Computed values

| crystal | space group | method | CBM effective mass [mₑ] |
|---|---|---|---|
| ScAgS₂ | I-42d | GGA-PBEsol | 0.84 |
| ZrInNaSe₃ | P2₁/m | r²SCAN | 0.87 |
| AlInO₃ | C2/m | rVV10 | 0.25 |
| MgLa2SiO6 | R-3 | GGA-PBEsol | 0.96 |